Calculated properties

We ran r²SCAN on a C dangling bond (backed by three Si) near the interface of SiO2 on the polar faces of 4H-SiC (0.9 Å into the 4H-SiC from interface 2, the C face, (000-1), of 4H-SiC against SiO2, Fermi level at the VBM of 4H-SiC, against H2 molecules) (remark: one site in one model; not checked against measurements) and found that its formation energy in charge state 0, referenced to the H-passivated site is 2.04 eV and its formation energy in charge state -1, referenced to the H-passivated site is 3.52 eV.
We ran transition-state theory on rev-vdW-DF2//r²SCAN+rVV10 on the reaction SiMe3(NMe2) → SiMe3* + NMe2* (SiMe3(NMe2) = (dimethylamino)trimethylsilane) on amorphous MoO₃ with an OH density of 4.1 nm⁻², as a model of native Mo oxide (1.46 nm² cell, gas at 10 Pa) (remark: this method missed its lab check on sticking probabilities; a lower, reacted state exists; an electron probably moves on adsorption; one patch of a glass that a learned potential made; the adsorbed molecule is an ion; the product can fall back, so it assumes a further step that takes 1 s; with estimated vibrations) and found that its log10 of the net rate per site in s⁻¹ at 150 °C, ignoring competing reactions is -7.8, its log10 of the net rate per site in s⁻¹ at 250 °C, ignoring competing reactions is -6.9, its log10 of the net rate per site in s⁻¹ at 350 °C, ignoring competing reactions is -6.9 and its log10 of the net rate per site in s⁻¹ at 450 °C, ignoring competing reactions is -8.1.
When the gas-phase reaction PMe2 → PMe + Me is calculated with CCSD(T)//PBE0-D3(BJ), the ΔH_diss(298 K) of the bond is 277.7 kJ/mol.
We ran PBE0-D3(BJ)//ωB97X-D3(BJ) on cleavage of the TaO(OH)₂–OH bond in gas-phase TaO(OH)₃ (remark: not checked against measurements) and found that its bond cleavage energy at 0 K is 5.39 eV.
When the gas-phase dissociative ionization e⁻ + SeHEt → SeH + C2H5⁺ + 2 e⁻ is calculated with PBE0-D3(BJ)//ωB97X-D3(BJ) (remark: not checked against measurements), the reaction threshold energy from thermochemistry at 0 K is 10.75 eV.
When the breakup of surface-bound COH into adsorbed OH and a C adatom on the ruthenium/silicon-terminated (110) face of RuSi with the CsCl crystal structure is calculated with harmonic transition-state theory on r²SCAN+rVV10//rev-vdW-DF2 (remark: the same calculation in rev-vdW-DF2 missed its lab check on barriers; the surface itself rearranges), the log10 of the forward rate constant in s⁻¹ at 200 °C is 0.9, the log10 of the forward rate constant in s⁻¹ at 300 °C is 3.0 and the log10 of the forward rate constant in s⁻¹ at 400 °C is 4.5.
We ran LDA on monoclinic P21/c Hf₀.₅Zr₀.₅O₂ (clamped to the polar phase's (001) plane at -2% biaxial strain, in its own lowest orientation, one quasi-random Hf16Zr16O64 cell) (remark: not checked against measurements) and found that its total energy relative to the ferroelectric orthorhombic (Pca2_1) film is -34.3 meV per formula unit.
We ran r²SCAN+rVV10 on a coherently strained Hf film on a WS₂ monolayer and found that its misfit strain ε_m of the film, referenced to its own hcp (0001) (tensile positive) is -0.5 %.
When Y-substituted Pbca ZrO₂ (antipolar orthorhombic), Y/(all cations) = 6.25%, compensating O vacancy site fraction = 1.56% (clamped to the polar phase's (001) plane at +3% biaxial strain, in its own lowest orientation, one quasi-random Zr30Y2O63 cell) is calculated with HSE06 on r²SCAN+rVV10 geometries (remark: not checked against measurements), the calculated energy band gap (counting any defect levels) is 5.0 eV.
We ran rev-vdW-DF2//r²SCAN+rVV10 on the etch step (*NH)2(*O)SiF + HCl(g) → (*NH)2SiClF + *OH (HCl breaking the Si-O back bond; NH in place of two of the site's O neighbours) on hydroxylated α-cristobalite SiO₂(101) (4.9 OH/nm², single silanols) (1.63 nm² cell) (remark: r2SCAN+rVV10 missed its lab check on barriers) and found that its E_act (adsorbed reactants → TS) is 1.94 eV, its ΔE‡ measured from the separated reactants is 1.46 eV and its reverse barrier is 1.08 eV.
When SiBr on Si-terminated HfSi(210) (b < c < a setting) is calculated with rev-vdW-DF2 (remark: some starts fell apart, so it may be short-lived), the sum of net atomic Bader charges over the adsorbate is -0.50 e, the work function change upon adsorption at one adsorbate per 1.07 nm² is 0.22 eV and the top harmonic vibrational frequency of the adsorbed species is 269 cm⁻¹.
We ran PBE0-D3(BJ)//ωB97X-D3(BJ) on the gas-phase EI fragmentation In(OH) + e⁻ → [OH]⁺ + In + 2e⁻ (remark: not checked against measurements) and found that its reaction threshold energy from thermochemistry at 0 K is 16.84 eV.
We ran ωB97M-V//PBE0-D3(BJ) in PySCF on the gas-phase reaction ZrCl2(OiPr)2 → ZrCl(OiPr)2 + Cl (remark: not checked against measurements) and found that its ΔH_diss(298 K) of the bond is 498.6 kJ/mol.
We ran r²SCAN ΔSCF on r²SCAN+rVV10 geometries on a surface W atom (bonded to 10 W, and to 3 C of the adsorbate; 0.1 Å above the adsorbate-free surface's top heavy atom) beside intact adsorbed pyridine on pristine W(110) (coverage 0.88 per nm²) (remark: its lab check passed, but had no case like this) and found that its binding energy of the W 4f7/2 photoemission line (zero at the Fermi level, calibrated using one measured line) is 31.22 eV, its W 4f7/2 binding energy shift relative to the substrate peak is -0.17 eV, its W 4f7/2 XPS shift due to initial-state effects, measured from the substrate's own peak is -0.07 eV and its W 4f7/2 core-level shift from the substrate line (final-state part only) is -0.10 eV.
When V_O defect in the interface region of a-Al₂O₃ on a-SiO₂ (0.9 Å into the amorphous SiO2 from interface 1, total charge 0, reaction: Si-Si + H2 → Si-H + H-Si) is calculated with r²SCAN+rVV10 (remark: one path at one site in one model; not checked against measurements), the forward barrier height is 2.65 eV, the reverse barrier is 1.77 eV and the reaction energy (negative = exothermic) is 0.88 eV.
We ran HSE06 ΔSCF on r²SCAN+rVV10 geometries on a surface Hf atom (bonded to 5 F and O, and to O of the adsorbate; 0.8 Å below the adsorbate-free surface's top heavy atom) beside intact adsorbed acetylacetone (enol) on monoclinic HfO₂(1̄11) fluorinated to 18.3 F atoms/nm² (coverage 0.76 per nm²) (remark: its lab check passed, but had no case like this; the surface is metastable, as it has a lower form; its calibration, in a metal, may not carry over; a bond of the surface opens; less sure for a transition metal in a compound) and found that its Hf 4f7/2 XPS peak position on a binding-energy scale zeroed at the adsorbate-free surface's vacuum level and calibrated with one measured line is 25.83 eV.
We ran harmonic transition-state theory on r²SCAN+rVV10//rev-vdW-DF2 on CH₃N(C)CH₂* dissociation into CH₃NC* and CH₂* on Ir(111) (remark: the same calculation in rev-vdW-DF2 missed its lab check on barriers; the barrier may be too low, as DFT didn't follow the whole path) and found that its log10 of the forward rate constant in s⁻¹ at 200 °C is 5.3, its log10 of the forward rate constant in s⁻¹ at 300 °C is 6.9, its log10 of the forward rate constant in s⁻¹ at 400 °C is 7.9 and its base-10 logarithm of the per-site reverse rate constant in s⁻¹ at 300 °C and unit coverages is 4.5.
We ran PBEsol ΔSCF on r²SCAN+rVV10 geometries on a surface N atom (bonded to H and Si, and to Si of the adsorbate; accepting an H bond from N, donating an H bond to N; level with the adsorbate-free surface's top heavy atom) beside the adsorbed product of the step N-H* + SiMe3Cl → N-SiMe3* + HCl on NH₂- and NH-covered beta-phase Si₃N₄(0001) (6.0 and 6.0 per nm², respectively) (coverage 0.67 per nm²) (remark: its lab check passed, but had no case like this; the product may have lower forms) and found that its N 1s XPS peak position on a binding-energy scale zeroed at the adsorbate-free surface's vacuum level and calibrated with one measured line is 401.13 eV and its N 1s binding energy shift relative to the substrate peak is 0.58 eV.
When an adlayer of atomic N on Si-terminated hexagonal MoSi2(10-11) (1.07 nm² cell) is calculated with RPBE//rev-vdW-DF2 (remark: not checked against measurements; the surface itself rearranges; lies above a mixture of thinner and denser layers in rev-vdW-DF2), the average formation energy per adsorbate at a coverage of 5.6 nm⁻², relative to gas-phase N₂ is -0.19 eV, the average formation energy per adsorbate at a coverage of 7.5 nm⁻², relative to gas-phase N₂ is -0.27 eV, the average formation energy per adsorbate at a coverage of 9.4 nm⁻², relative to gas-phase N₂ is -0.43 eV, the average formation energy per adsorbate at a coverage of 11.2 nm⁻², relative to gas-phase N₂ is -0.46 eV and the average formation energy per adsorbate at a coverage of 13.1 nm⁻², relative to gas-phase N₂ is -0.49 eV.
We ran r²SCAN+rVV10 on 2H-WS₂ (space group P63/mmc) with Ta replacing 2% of the W atoms (3.7×10²⁰ cm⁻³) (bulk layered crystal, periodic array of neutral dopants, at the undoped r2SCAN+rVV10 lattice) (remark: not checked against measurements) and found that its mean linear strain ε_lin if the fixed-cell constraint were released is -0.049 %, its stress-free strain along c is -0.455 %, its basal-plane strain upon cell relaxation is 0.153 %, its solute lattice expansion coefficient (linear strain per solute number density) is -1.34 Å³ and its calculated strain-only band gap change ΔE_g on doping is -0.026 eV.
When the reaction CoCl(NH₂)(g) + e⁻ → Co(NH₂)⁺(g) + Cl(g) + 2e⁻ is calculated with ωB97M-V//ωB97X-D3(BJ) (remark: not checked against measurements), the reaction threshold energy from thermochemistry at 0 K is 11.77 eV.
When a neutral Mg atom on Ga's site in H-covered GaN(0001) surface with (2×2) periodicity and N adatoms (1.05 nm² cell) is calculated with r²SCAN+rVV10 (remark: the polar slab has an unscreened field), the Bader charge of the Mg atom (in the third atomic layer) is 1.70 e and the Bader charge of the Mg atom (in the fifth atomic layer) is 1.69 e.
We ran PBE0-D3(BJ) on the gas-phase reaction Ir(EtCp)(chd) + NH3 → Ir(NH2)(chd) + EtCpH (chd: 1,3-cyclohexadiene) (remark: not checked against measurements) and found that its reaction enthalpy change, ΔH_rxn (298 K) is 193.3 kJ/mol and its ΔS_rxn at 298 K and 1 bar is 49 J/(mol K).
When an O atom (neighbours Ga at 1.78 Å (which has 3 O), Zn at 1.94 Å (5 O), Zn at 2.05 Å (6 O); 2.83 Å from the defect) at an O vacancy (charge +1; the missing O was bonded to 1 In, 1 Ga and 2 Zn; nearest metals Ga at 1.9 Å, Zn at 2.2 Å, Zn at 2.3 Å, In at 2.5 Å and Zn at 3.3 Å) in amorphous InGaZnO4 is calculated with r²SCAN (remark: not checked against measurements; a learned potential made the glass; it may ionize in a larger cell; this form is never the stable one in HSE06), the contact hyperfine parameter for O-17 is -43.2 MHz, the ¹⁷O hyperfine coupling A_xx (smallest-magnitude principal value) is -33.4 MHz, the principal ¹⁷O hyperfine coupling constant of intermediate magnitude is -33.7 MHz and the ¹⁷O HFC tensor principal value of greatest magnitude is -62.3 MHz.
When the gas-phase ion-pair formation e⁻ + ZnMeBr → ZnBr⁻ + CH3⁺ + e⁻ is calculated with CCSD(T)//ωB97X-D3(BJ) (remark: not checked against measurements), the reaction threshold energy from thermochemistry at 0 K is 10.81 eV.
When substitutional Ta on the W site in amorphous WN (mean over sites) is calculated with PBEsol on r²SCAN geometries (remark: not checked against measurements; a learned potential made the glass), the E_sub (vs. bulk Ta and bulk W) is -1.40 eV.
When interstitial Co in α-SnO (P4/nmm) (with the pure elements as reservoirs) is calculated with rev-vdW-DF2 with HSE06 band edges (remark: an unsure finite-size correction; a lower state may be missing; not checked against measurements), the ΔH_f (E_F = E_VBM + E_g/2) is 2.70 eV and the equilibrium charge state for a mid-gap Fermi level is 1 e.
We ran PBEsol on the band of the Si-C stretch of CH bonded to C and Si (mixed with the motion of the slab's own bonds; 2 modes per cell) at the reacting site after the step C2H2(g) → C2H2* (at the two atoms of one dimer (bare Si and bare Si)) on (001) face of silicon (2×1 structure, rest of the surface covered with H) (2.4 nm² cell) (remark: not checked against measurements; the product may have lower forms) and found that its infrared intensity per cell for polarization perpendicular to the surface is 4.8 km/mol.
When gaseous Ga(NCO)⁺ (doublet, cation of: (isocyanato)gallium) is calculated with ωB97X-D3(BJ), the Ga-N internuclear distance is 1.802 Å.
When fluorine incorporated in place of oxygen in an amorphous oxide of In, Ga and Zn in the atomic ratio 1:4:1 (at an O site originally bonded to Ga at 1.87 Å, Ga at 2.10 Å, In at 2.18 Å) is calculated with DD-PBE0 (remark: a learned potential made the glass; not checked against measurements; one site in one model), the E_c − ε(+/-) is -0.48 eV.
We ran r²SCAN+rVV10 on charge-compensated Gd/Sc co-doped polar orthorhombic ZrO₂ (Pca2_1) with Gd on 6.25% and Sc on 6.25% of cation sites and vacancies on 3.12% of O sites (stress-free, one quasi-random Zr28Gd2Sc2O62 cell, lowest unconstrained path found for polarization reversal in 32 formula units) (remark: not checked against measurements; a more distorted form of the stress-free polar phase is lower) and found that its polarization switching barrier is 17.0 meV per formula unit.
We ran r²SCAN+rVV10 on a Ru atom (bonded to 10 C) of gaseous bis(ethylcyclopentadienyl)ruthenium (Ru(EtCp)2) (isolated molecule) and found that its shortest Ru-C bond distance is 2.18 Å and its maximum bond distance r_max(Ru–C) is 2.19 Å.